Simulation summary

1. Co2AgSn4 [R-3m]: DFT-HSE06 cell volume per atom 19.4 Å³ per atom